rocksalt SrO (Fm-3m)
functional: OFR2
computed band gap: 3.31 eV
expt.: band gap 5.8 eV

Zn6Se2TeS3 (P1)
functional: LDA
remark: doubtful: it includes the strain energy of another functional's geometry
formation energy: -0.71 eV per atom

SrBa3Ge2Se8 (Pm)
functional: PBEsol
formation energy: -1.35 eV per atom

Zn3CdSe3Te (R3m)
functional: r2SCAN
remark: doubtful
static dielectric constant: 10.2